First-principles data

[PBEsol ΔSCF on r2SCAN+rVV10 geometries] clean Mo(110) surface, surface Mo atom (bonded to H and 10 Mo, and to C of the adsorbate; level with the adsorbate-free surface's top heavy atom; one of 2 alike) beside reacted SiMe2(NMe2)2 (split into C5H15N2Si (on Mo) and CH3 (on Mo)), surface coverage 0.89 nm⁻² (remark: its lab check passed, but had no case like this; other products may be lower): E_B(Mo 3d5/2) (E_F = 0, calibrated to one experimental line) = 227.72 eV, Mo 3d5/2 relative binding energy (substrate line set to zero) = -0.17 eV
[r2SCAN ΔSCF on r2SCAN+rVV10 geometries] α-cristobalite SiO2(101) with 4.9 single silanols per nm², Mo atom (in Cl3HMoO; bonded to O and 3 Cl, and to O of the surface) of the adsorbed product of the step O-MoCl4* + H2O → O-MoCl3(OH)* + HCl (earlier: MoCl5 binds at O-H and loses Cl as HCl), coverage 0.61 per nm² (remark: its lab check passed, but had no case like this; its calibration, in a metal, may not carry over; the product may have lower forms; about the mean of a spin-split line; functionals disagree widely; less sure for a transition metal in a compound): Mo 3d5/2 XPS binding energy referred to the vacuum level of the surface before adsorption and calibrated to a single measured peak = 238.38 eV
[RPBE ΔSCF on r2SCAN+rVV10 geometries] clean W(110) surface, Mo atom (in F5Mo; bonded to 5 F, and to 2 W of the surface) of the adsorbed product of the step MoF6 → MoF5* + F*, surface coverage 0.88 nm⁻² (remark: its lab check passed, but had no case like this; its calibration, in a metal, may not carry over; the product may have lower forms; about the mean of a spin-split line; less sure for a transition metal in a compound): E_B(Mo 3d5/2) (E_F = 0, calibrated to one experimental line) = 228.75 eV